With HSE06, we obtain for V_Si near the interface of SiO2 on the 4H polytype of SiC, (11-20) face (depth 0.7 Å on the 4H-SiC side of interface 1, 3C+1O coordination) (remark: one site in one model; a metastable level; the defect moves or rebonds away from this site; includes a wider rearrangement of the stack; this method missed its lab check) an ε_vert(+1 → 0) − E_VBM of 4H-SiC of 3.38 eV, a lattice relaxation energy following the vertical +1 → 0 transition of 0.30 eV, an ε_vert(0 → +1) − E_VBM of 4H-SiC of 2.38 eV, a lattice relaxation energy following the vertical 0 → +1 transition of 0.70 eV and a mass-weighted structural difference between the equilibrium geometries in charge states +1 and 0 of 2.0 amu^½ Å.